Simulation summary

Formula; Method; Interfacial dipole [eV]
P42/mnm IrO2(101) on R-3c IrF3(11-20); r2SCAN+rVV10; -1.77